Simulation summary

| Formula | Case | Functional | Remark | Core-level Si 2p3/2 binding-energy shift (relative to Si bonded to 2 H in gaseous SiH2) [eV] |
|---|---|---|---|---|
| SiO2(0001) (α-quartz, 9.7 geminal silanols/nm²) | Si atom (bonded to 2 H, and to O of the surface) of intact adsorbed SiH2, surface coverage 0.70 nm⁻² | PBEsol ΔSCF on r2SCAN+rVV10 geometries | not checked against measurements | -2.67 |